Computed values

Crystal  Case  Functional  Remark  Ru–N distance in the transition state, breaking bond [Å]  Imaginary frequency of the transition state (magnitude, rigid slab) [cm-1]  Bader charge on the adsorbate in the transition state (net) [e]  E_ZPE(TS) − E_ZPE(IS) [eV]
reaction Ru(Me-amd)2(CO)2* → Ru(Me-amd)(CO)2* + Me-amd* on Ru(0001) precovered with 3.8 NH per nm²  1.59 nm² cell, Me-amd: N,N'-dimethylacetamidinate  rev-vdW-DF2  the barrier may be far too high, as the path may not begin at the reactant's lowest pose; DFT didn't follow the whole path  2.82  87  -0.95  -0.03